* KGeP (P63mc): r2SCAN meta-GGA energy of formation -0.4 eV/atom